DFT results

zinc-blende ZnSe (F-43m), P on Se's site, charge -1, Td symmetry | RPBE at r²SCAN's lattice | average P–Zn bond length (4 bonds of the defect P, 64-site supercell, single k-point): 2.286 Å
zinc-blende SZn (F4̄3m, no. 216), P atom occupying a S lattice site (P_S), T_d configuration in charge state -1 | HSE06 at r²SCAN's lattice | average P–Zn bond length (4 bonds of the defect P, 64-site supercell, single k-point): 2.268 Å